DFT results

formula; symmetry; theory; remark; result; experiment
LiNd2AgBi4; P-4m2; PET-OMat-S (machine-learned potential); -; elastic stiffness coefficient c44 28.67 GPa; -
FePtPd3Ni3; P-4m2; SevenNet-0 (machine-learned potential); -; elastic stiffness coefficient c44 68.47 GPa; -
Co2PBi; P-6m2; PET-OMat-S (machine-learned potential); -; "elastic stiffness coefficient c44 3.44 GPa; Poisson's ratio ν_H in the Hill approximation 0.441"; -
wurtzite InAs; -; DFT-PBE; doubtful; "elastic stiffness coefficient c44 20.11 GPa; Poisson's ratio ν_H in the Hill approximation 0.291; empirical-model Hv 3.546 GPa; longitudinal wave velocity of the polycrystalline aggregate 3.870 km/s; polycrystalline transverse sound velocity 2.102 km/s; Debye temperature from elastic wave velocities 225.6 K"; "InAs (F-43m): Poisson's ratio 0.3, longitudinal speed of sound 4.28 km/s, transverse speed of sound 2.35 km/s, Debye temperature 249 K (bulk value); InAs (zinc blende, F-43m): microindentation hardness 330 kgf/mm², or 3.24 GPa (20 g load, PMT-3 microhardness tester)"